* a-SiO2 slab with 4.1 surface OH per nm², (cyclopentadienyl)tris(dimethylamido)hafnium adsorbed on a full inhibitor layer of 2,2,6,6-tetramethyl-3,5-heptanedione (enol) (bound by Hthd + OH* → C11H19O2* + H2O; 1.4 per nm²), 1.45 nm² supercell: transition-state theory on ωB97M-V//r2SCAN+rVV10 (remark: not checked against measurements; one patch of a glass that a learned potential made; the reference layer relaxed to a lower form; the slab has a lower form; with estimated vibrations) Arrhenius E_des for intact molecular desorption at 250 °C 0.96 eV, log10 of the rate coefficient for molecular desorption in s⁻¹ at 150 °C 7.7, log10 of the rate coefficient for molecular desorption in s⁻¹ at 250 °C 9.9, log10 of the rate coefficient for molecular desorption in s⁻¹ at 350 °C 11.3